1. NbO4Sc in C2/c, monoclinic: PBEsol Debye temperature from elastic wave velocities 495.8 K
2. HNb2 in C222, orthorhombic: PET-OMAD-S (machine-learned potential) lowest optical-branch frequency at the BZ center (negative for an imaginary mode) -52.23 cm^-1
3. HfNb2O7 in Pa-3: HISS computed Eg^dir 6.114 eV
4. Ge2IrRhSr in I-4m2, tetragonal: WC DOS within ~0.2 eV of EF 0.288 states/eV per atom
5. AgMgSc4 in P4/mmm, tetragonal: r²SCAN (remark: doubtful) resistivity ρ at 300 K 108 uOhm cm
6. NiPdSn4 in R-3m, rhombohedral: HSE06 computed Eg 0.0 eV
7. Ga4AlN2Sb3 in R3m: HSE06 mean atomic volume 21 A^3/atom
8. Bi4CdGa4Te in R3m, rhombohedral, -1.5% biaxial strain in the (11-20) plane: r²SCAN mean atomic volume 32 A^3/atom